Computed values

## HfMoN2 in P-6m2, W substituting for Hf, 25% W
TM results
near-Fermi-level density of states (DOS, window half-width ≈ 0.4 eV): 0.444 states/eV per atom

## LuVO$_3$ perovskite, (001) facet, slab thickness = 5.1 Å
HSE06 results
remark: doubtful: it includes the strain energy of another functional's geometry
surface formation energy: 1.5 J m⁻²